DFT results

Calculations on the gas-phase dissociative ionization e⁻ + Se(NEt2)(OH) → Se(NEt2) + OH⁺ + 2 e⁻ with ωB97M-V//ωB97X-D3(BJ) (remark: not checked against measurements) yield a thermodynamic energy threshold E_thr at 0 K of 15.53 eV.
Calculations on an O atom (bonded to 1 In and 2 Ga; 3.47 Å from the defect) at an O vacancy holding one H (charge -1; as H on metal; the missing O was bonded to 4 Ga; nearest metals Ga at 1.4 Å, Ga at 1.8 Å, Ga at 2.3 Å, Ga at 2.5 Å and Ga at 3.3 Å) in amorphous indium gallium oxide with an atomic In:Ga ratio of 1:5 with HSE06 on r²SCAN geometries (remark: such values missed their lab check; a learned potential made the glass; it may ionize in a larger cell; metals trap two of the electrons, and in HSE06 such forms are almost never as stable as charge +1) yield a ¹⁷O NMR quadrupolar coupling parameter C_Q of 6.16 MHz.
With rev-vdW-DF2, we obtain for the band of the C-C stretch of CH3 bonded to C (mixed with the rock of CH3 bonded to C; the higher in wavenumber of 2 such; 2 modes per cell) at the reacting site after the step O-H* + SiMe3(NEt2) → O-SiMe2(NEt2)* + CH4 on a-SiO2 (4.1 OH/nm²) (A_cell = 1.5 nm²) (remark: not checked against measurements; one small patch, and a learned potential made the glass; the product may have lower forms) an integrated IR absorption intensity per cell, polarised along the surface normal of 3.9 km/mol.
Calculations on a Zn atom (neighbours O at 1.88, 1.94 and 1.96 Å; nearest metal Zn at 2.86 Å; 1.74 Å from the defect) at an O vacancy with one H 4.0 Å away (charge 0; as H on metal; the missing O was bonded to 4 Zn; the metals nearest to the vacant site are Zn at 1.7 Å, Zn at 1.9 Å, Zn at 2.0 Å, In at 2.5 Å and Zn at 3.2 Å) in amorphous indium gallium zinc oxide with an atomic ratio of In:Ga:Zn = 5:1:6 with r2SCAN meta-GGA (remark: not checked against measurements; a learned potential made the glass; it may ionize in a larger cell; the isotropic part lacks core polarization; this form is never the stable one in HSE06) yield a ⁶⁷Zn isotropic hf coupling of 125 MHz, a smallest-magnitude principal value of the ⁶⁷Zn hyperfine tensor of 116 MHz, a ⁶⁷Zn hyperfine tensor eigenvalue of second-largest magnitude of 119 MHz and a ⁶⁷Zn hyperfine coupling Azz (largest-magnitude principal value) of 139 MHz.